[DFT (r2SCAN)] La2Mg3Ni2Al (space group Cm): Al 3p orbital occupancy per atom = 2.6, band center ε_3p − EF of occupied Al states = -2.22 eV
[DFT (r2SCAN)] Lu6FeSb2 (space group P-62m, hexagonal): Lu 5d orbital occupancy per atom = 2.2, band center ε_5d − EF of occupied Lu states = -1.90 eV, Lu 4f orbital occupancy per atom = 14, band center ε_4f − EF of occupied Lu states = -5.10 eV, Fe 3d orbital occupancy per atom = 6.7, band center ε_3d − EF of occupied Fe states = -2.39 eV
[DFT (r2SCAN)] Ba2ZnNbO6 (space group Fm-3m, cubic): O 2p orbital occupancy per atom = 5.1, band center ε_2p − EF of occupied O states = -1.81 eV
[r²SCAN+rVV10] C2H5O3Re (space group P2_1/c, monoclinic): Re 5d orbital occupancy per atom = 4.0, centroid of the occupied Re 5d PDOS (E_VBM = 0) = -3.77 eV, H 1s orbital occupancy per atom = 0.7, centroid of the occupied H 1s PDOS (E_VBM = 0) = -3.58 eV, C 2p orbital occupancy per atom = 3.3, centroid of the occupied C 2p PDOS (E_VBM = 0) = -2.79 eV
[r²SCAN+U] Mn3Fe(PO4)4 (space group Cm): Mn 3d orbital occupancy per atom = 4.9, centroid of the occupied Mn 3d PDOS (E_VBM = 0) = -3.41 eV, Fe 3d orbital occupancy per atom = 5.6, centroid of the occupied Fe 3d PDOS (E_VBM = 0) = -6.03 eV, P 3p orbital occupancy per atom = 1.0, centroid of the occupied P 3p PDOS (E_VBM = 0) = -5.58 eV
[DFT (r2SCAN)] PdPtCuGa (space group F-43m, cubic): Ga 4s orbital occupancy per atom = 1.2, band center ε_4s − EF of occupied Ga states = -7.69 eV, Ga 4p orbital occupancy per atom = 2.3, band center ε_4p − EF of occupied Ga states = -4.51 eV
[r²SCAN+rVV10] Ba12Pt5P (space group C2/m, monoclinic): Ba 5p orbital occupancy per atom = 6.0, band center ε_5p − EF of occupied Ba states = -14.15 eV, Pt 5d orbital occupancy per atom = 9.5, band center ε_5d − EF of occupied Pt states = -2.99 eV, P 3p orbital occupancy per atom = 5.0, band center ε_3p − EF of occupied P states = -2.00 eV
[r²SCAN+U] SrCo3Pd4O12 (space group Im-3, cubic): Co 3d orbital occupancy per atom = 7.1, band center ε_3d − EF of occupied Co states = -3.95 eV, Pd 4d orbital occupancy per atom = 8.0, band center ε_4d − EF of occupied Pd states = -4.23 eV, O 2p orbital occupancy per atom = 5.0, band center ε_2p − EF of occupied O states = -4.27 eV
[DFT (r2SCAN)] K4(O2)3 (space group Cc, monoclinic): K 3p orbital occupancy per atom = 6.0, band center ε_3p − EF of occupied K states = -13.58 eV, O 2p orbital occupancy per atom = 4.4, band center ε_2p − EF of occupied O states = -4.07 eV
[DFT (r2SCAN)] Y3Mg3RhCuAu (space group P-6, hexagonal): Au 5d orbital occupancy per atom = 9.6, band center ε_5d − EF of occupied Au states = -5.16 eV
[DFT (r2SCAN)] Ba4SrAl5Ge (space group P-6m2, hexagonal): Ge 4p orbital occupancy per atom = 4.2, band center ε_4p − EF of occupied Ge states = -0.87 eV
[DFT (r2SCAN)] La3Ir (space group Pnma, orthorhombic): La 5d orbital occupancy per atom = 2.2, band center ε_5d − EF of occupied La states = -1.59 eV, La 4f orbital occupancy per atom = 0.2, band center ε_4f − EF of occupied La states = -1.74 eV, Ir 5d orbital occupancy per atom = 7.9, band center ε_5d − EF of occupied Ir states = -2.72 eV
[DFT (r2SCAN)] K2Li3GaO4 (space group P21/c): O 2p orbital occupancy per atom = 5.3, centroid of the occupied O 2p PDOS (E_VBM = 0) = -1.16 eV
[DFT (r2SCAN)] Ca3NiGe3 (space group C2/m): Ni 3d orbital occupancy per atom = 8.9, band center ε_3d − EF of occupied Ni states = -1.75 eV, Ge 4s orbital occupancy per atom = 1.6, band center ε_4s − EF of occupied Ge states = -8.43 eV, Ge 4p orbital occupancy per atom = 3.6, band center ε_4p − EF of occupied Ge states = -2.34 eV
[r²SCAN+rVV10] C15H12CoN6O3 (space group P-1, triclinic): Co 3d orbital occupancy per atom = 7.2, centroid of the occupied Co 3d PDOS (E_VBM = 0) = -2.26 eV, C 2p orbital occupancy per atom = 2.6, centroid of the occupied C 2p PDOS (E_VBM = 0) = -6.28 eV, O 2p orbital occupancy per atom = 4.5, centroid of the occupied O 2p PDOS (E_VBM = 0) = -5.35 eV
[DFT (r2SCAN)] ZrNi6Zn6 (space group Immm, orthorhombic): Zr 4d orbital occupancy per atom = 3.4, band center ε_4d − EF of occupied Zr states = -2.51 eV, Ni 3d orbital occupancy per atom = 9.0, band center ε_3d − EF of occupied Ni states = -1.87 eV, Zn 3d orbital occupancy per atom = 10, band center ε_3d − EF of occupied Zn states = -7.41 eV
[r²SCAN+U] LaUTiO6 (space group P-31c): La 5d orbital occupancy per atom = 1.0, centroid of the occupied La 5d PDOS (E_VBM = 0) = -3.82 eV, La 4f orbital occupancy per atom = 0.2, centroid of the occupied La 4f PDOS (E_VBM = 0) = -2.84 eV, U 6d orbital occupancy per atom = 1.5, centroid of the occupied U 6d PDOS (E_VBM = 0) = -4.33 eV
[r²SCAN+rVV10] LuSeI (space group Pmmn, orthorhombic): Lu 5d orbital occupancy per atom = 1.9, Lu 4f orbital occupancy per atom = 14, centroid of the occupied Lu 4f PDOS (E_VBM = 0) = -4.30 eV, Se 4p orbital occupancy per atom = 4.7, centroid of the occupied Se 4p PDOS (E_VBM = 0) = -2.01 eV, I 5p orbital occupancy per atom = 5.3
[DFT (r2SCAN)] LaMnN2 (space group P1, triclinic): N 2p orbital occupancy per atom = 4.1, centroid of the occupied N 2p PDOS (E_VBM = 0) = -3.79 eV
[r²SCAN+rVV10] ZrHSeI (space group R3m, rhombohedral): I 5p orbital occupancy per atom = 5.1, centroid of the occupied I 5p PDOS (E_VBM = 0) = -3.18 eV
[DFT (r2SCAN)] beta-Zr (space group Im-3m, cubic): Zr 4d orbital occupancy per atom = 3.1, band center ε_4d − EF of occupied Zr states = -1.19 eV
[DFT (r2SCAN)] La6Mg5In (space group Cmmm, orthorhombic): In 5p orbital occupancy per atom = 2.3, band center ε_5p − EF of occupied In states = -1.37 eV
[DFT (r2SCAN)] Mg6Ag2Zn (space group P-3m1): Ag 4d orbital occupancy per atom = 9.9, band center ε_4d − EF of occupied Ag states = -5.48 eV, Zn 3d orbital occupancy per atom = 10, band center ε_3d − EF of occupied Zn states = -7.72 eV
[DFT (r2SCAN)] Ba2PuO3N (space group Immm, orthorhombic): Ba 5p orbital occupancy per atom = 5.9, centroid of the occupied Ba 5p PDOS (E_VBM = 0) = -12.39 eV, Pu 6d orbital occupancy per atom = 1.6, centroid of the occupied Pu 6d PDOS (E_VBM = 0) = -3.58 eV, Pu 5f orbital occupancy per atom = 4.9, centroid of the occupied Pu 5f PDOS (E_VBM = 0) = -1.30 eV